Computed values

| Crystal | Case | Functional | Remark | E_TS relative to the gas-phase reactant [eV] |
|---|---|---|---|---|
| reaction Ni(iPr-dad)2* → Ni(iPr-dad)* + iPr-dad* on Al/Ni-terminated NiAl(110) | iPr-dad: 1,4-diisopropyl-1,4-diazabutadiene | RPBE//rev-vdW-DF2 | DFT didn't follow the whole path | 1.69 |
| reaction Cu(P(CH3)3)(acac)* → Cu(acac)* + P(CH3)3* on Al-terminated θ-CuAl2(001) | acac: acetylacetonate | rev-vdW-DF2 | this method missed its lab check; the barrier may be far too high, as the path may not begin at the reactant's lowest pose | -3.05 |